- Zn2In7 in #162: DFT (r2SCAN) (remark: doubtful: it relaxed to a cell whose proportions differ from the given one's by over 8%) volume 24.2 Å³/atom